Computed values

| formula | system | theory | remark | result |
|---|---|---|---|---|
| bare Ru(0001) | reaction HfCp(NMe2)3 → C11H22HfN3* + H* (by C-H scission; HfCp(NMe2)3 = (cyclopentadienyl)tris(dimethylamido)hafnium) at a full inhibitor layer of acetic acid (bound by AcOH → C2H3O2* + ½ H2; 7.6 per nm²), less one molecule per cell,, 1.57 nm² cell | optB88-vdW//r2SCAN+rVV10 | not checked against measurements; a product has no bond to the surface, and might desorb | ΔE_rxn (separated reactants → adsorbed products) 0.19 eV |
| bimolecular surface reaction of RhCl(CO)2 and BH2 adsorbates to Rh(CO)2 and BH2Cl adsorbates on the (111) face of rhodium | - | r2SCAN+rVV10//rev-vdW-DF2 | this method puts whole depositions too far uphill; the slab's lower magnetic state isn't used | surface reaction energy ΔE, each adsorbate in its own cell 0.13 eV |
| H-transfer step from adsorbed SiH2F2 to the Mo(110) surface, SiH2F2* → SiHF2* + H* | - | RPBE//rev-vdW-DF2 | not checked against measurements | surface reaction energy ΔE, each adsorbate in its own cell -0.24 eV |
| the reaction SiI3CH3* → SiI2CH3* + I* on Si-terminated Mo3Si(110) | - | RPBE//rev-vdW-DF2 | not checked against measurements | surface reaction energy ΔE, each adsorbate in its own cell -0.70 eV |
| clean tungsten (110) surface | reaction Mo(CO)6 → Mo(CO)5* + CO* at a full inhibitor layer of trimethoxy(propyl)silane (bound by Si(nPr)(OMe)3 → SiC5H13O2* + CH2O* + ½ H2; 2.0 per nm²), less one molecule per cell,, supercell area of 1.48 nm² | rev-vdW-DF2//r2SCAN+rVV10 | not checked against measurements; the reference layer relaxed to a lower form | ΔE_rxn (separated reactants → adsorbed products) -4.48 eV |
| CCCC(ads) → CCC(ads) + C(ads) on Ir(211) | - | r2SCAN+rVV10//rev-vdW-DF2 | not checked against measurements | surface reaction energy ΔE, each adsorbate in its own cell -0.26 eV |
| Si(100)-(2×1):H with one H on each dimer atom | etch step (*Si)2SiF2 + F2(g) → (*Si)SiF3 + *SiF (F2 breaking the Si-Si back bond; once the site has reacted with 1 HF), cell area 1.18 nm² | RPBE//r2SCAN+rVV10 | not checked against measurements | ΔE_rxn (separated reactants → product) -6.77 eV |
| *Al(CH3)2F → *Al(CH3)F + *CH3 on the Al-terminated (110) facet of Al3Ti | - | rev-vdW-DF2 | this method puts whole depositions too far uphill | surface reaction energy ΔE, each adsorbate in its own cell 0.02 eV |
| a-HfO2 (6.7 OH/nm²) | reaction O-H* + SiMe2(NMe2)2 → O-SiMe2(NMe2)* + HNMe2 (SiMe2(NMe2)2 = bis(dimethylamino)dimethylsilane), supercell area of 1.19 nm² | ωB97M-V//r2SCAN+rVV10 | not checked against measurements; one patch of a glass that a learned potential made; other bonds change too | ΔE_rxn (separated reactants → separated products) -0.78 eV; by-product desorption energy 0.59 eV |
| a-SiO2 (4.1 Si-CH3/nm²) | etch step (*O)3Si(CH3) + H2O(g) → (*O)3Si(OH) + CH4(g) (H2O replacing CH3), scission of the 1.84 Å bond at the Si with starting bonds Si-O 1.61, 1.64, 1.66 Å and Si-C 1.84 Å, in-plane cell area 1.45 nm² | RPBE//r2SCAN+rVV10 | not checked against measurements; may include the release of crowding strain; one patch of a glass that a learned potential made; one site of one small amorphous model | ΔE (separated reactants → separated products) -1.19 eV; reaction energy from separated reactants to adsorbed products -1.13 eV; desorption energy of the gas-phase product -0.06 eV |
| the reaction Mo(N(CH3)2)* + H* → Mo* + HN(CH3)2* on Si-terminated Mo5Si3(110) | - | rev-vdW-DF2 | this method puts whole depositions too far uphill | surface reaction energy ΔE, each adsorbate in its own cell 1.14 eV |
| amorphous Si3N4 with 4.3 NH2 and 4.3 NH per nm² | reaction [C5H7O2]* + Ru(C6H6)(chd) → [C5H7O2]Ru(C6H6)* + chd (Ru(C6H6)(chd) = (benzene)(1,3-cyclohexadiene)ruthenium) at a full inhibitor layer of acetylacetone (enol) (bound by Hacac + NH2* → C5H7O2* + NH3; 3.4 per nm²), less one molecule per cell,, 1.16 nm² cell | optB88-vdW//r2SCAN+rVV10 | not checked against measurements; its edge-sharing tetrahedra may be unusually reactive; one patch of a glass that a learned potential made; the slab has a lower form | ΔE_rxn (separated reactants → separated products) 1.19 eV |
| the reaction C2H5* → C2H4* + H* on Al-terminated γ-TiAl(110) | - | RPBE//rev-vdW-DF2 | not checked against measurements | surface reaction energy ΔE, each adsorbate in its own cell 0.82 eV |
| the reaction CH3OH* → CH3* + OH* on Si-terminated C49-TiSi2(021) (axes a < c < b) | - | r2SCAN+rVV10//rev-vdW-DF2 | not checked against measurements | surface reaction energy ΔE, each adsorbate in its own cell -2.52 eV |
| surface step C2H5(ads) → CH3CH(ads) + H(ads) on CsCl-structured RuSi(110) with mixed Ru/Si termination | - | optB88-vdW//rev-vdW-DF2 | not checked against measurements | surface reaction energy ΔE, each adsorbate in its own cell 0.61 eV |
| the reaction SiClCH2CHCH2* → CH2CHCH2* + SiCl* on Si-terminated PtSi(011) (axes b < a < c) | - | r2SCAN+rVV10//rev-vdW-DF2 | not checked against measurements | surface reaction energy ΔE, each adsorbate in its own cell 0.30 eV |
| formation of NH* and C* from CNH* on the Si-terminated (011) facet of RhSi in the MnP structure (axis convention b < a < c) | - | r2SCAN+rVV10//rev-vdW-DF2 | not checked against measurements | surface reaction energy ΔE, each adsorbate in its own cell 1.24 eV |
| amorphous TiO2 with 4.1 OH per nm² | reaction O-[C3H9Si]* + MoCl5 → O-MoCl4* + [C3H9Si]Cl at a full inhibitor layer of (dimethylamino)trimethylsilane (bound by SiMe3(NMe2) + H* → SiC3H9* + C2H7N; 3.4 per nm²), less one molecule per cell,, 1.46 nm² cell | HSE06-D3(BJ)//r2SCAN+rVV10 | not checked against measurements; one patch of a glass that a learned potential made | ΔE_rxn (separated reactants → adsorbed products) -1.42 eV |
| COOH* → CO* + OH* on the Si-terminated (10-11) surface of hexagonal MoSi2 | - | rev-vdW-DF2 | not checked against measurements; the surface itself rearranges | surface reaction energy ΔE, each adsorbate in its own cell -0.99 eV |
| the reaction CHOH* → HCO* + H* on Al-terminated Al3Ta(110) | - | rev-vdW-DF2 | not checked against measurements | surface reaction energy ΔE, each adsorbate in its own cell -0.19 eV |
| surface reaction CH3N* → CH2N* + H* on the Ni-terminated δ-Ni2Si(100) surface (axes b < a < c) | - | rev-vdW-DF2 | not checked against measurements | surface reaction energy ΔE, each adsorbate in its own cell 0.29 eV |
| a-Ta2O5 (4.7 OH/nm²) | reaction O-H* + HfCp2Cl2 → O-Hf(C5H5)2Cl* + HCl (HfCp2Cl2 = dichlorobis(cyclopentadienyl)hafnium), supercell area of 1.27 nm² | ωB97M-V//r2SCAN+rVV10 | not checked against measurements; one patch of a glass that a learned potential made; the slab has a lower form | ΔE_rxn (separated reactants → adsorbed products) -0.98 eV; ΔE_rxn (separated reactants → separated products) -0.60 eV; ΔE, separated reactants → separated products, annealed surface -0.72 eV; by-product desorption energy 0.38 eV |
| Rh(C2H5)(PF3)2* → Rh(PF3)2* + C2H5* on Al/Rh-terminated RhAl(110) | - | rev-vdW-DF2 | this method puts whole depositions too far uphill | surface reaction energy ΔE, each adsorbate in its own cell -0.41 eV |
| a-Al2O3 (7.2 OH/nm²) | reaction O-[C2H6ClSi]* + MoCl5 → O-MoCl4* + [C2H6ClSi]Cl at a full inhibitor layer of dichlorodimethylsilane (bound by SiMe2Cl2 + H* → SiC2H6Cl* + HCl; 3.6 per nm²), less one molecule per cell,, supercell area of 1.11 nm² | HSE06-D3(BJ)//r2SCAN+rVV10 | not checked against measurements; one patch of a glass that a learned potential made; the separated products may be too high; the slab has a lower form | ΔE_rxn (separated reactants → separated products) -0.75 eV |